Calculated properties

formula & space group & system & functional & remark & principal ¹¹⁹Sn hyperfine value (smallest in size) [MHz] & principal ¹¹⁹Sn hyperfine value (middle in size) [MHz] & principal ¹¹⁹Sn hyperfine value (largest in size) [MHz] \\
\hline
rutile SnO2 & P42/mnm & Cr on Sn's site, charge +1, spin 1/2, about D2h symmetry, nucleus: Sn with 6 O at 2.05 to 2.14 Å, 3.72 Å from the atom with the most spin, mean of 4 alike & HSE & the ground state is unsure; the isotropic part lacks core polarization & -56.2 & -56.4 & -65.5 \\